Formula  Theory  Remark  Result
amorphous B0.7Hf0.3O1.65 deposited on GaN  r²SCAN with hybrid band edges  a learned potential made the glass; this method failed a lab check: barrier for electrons  conduction band offset (insulator minus the semiconductor) 3.416 eV
P6/mmm YGa2(0001) on Pca21 ZrO2(100)  r²SCAN+rVV10 with HSE06 band edges  this method failed a lab check: a barrier's change between two metals on one substrate  Φ_Bn 0.76 eV; Φ_Bp 4.75 eV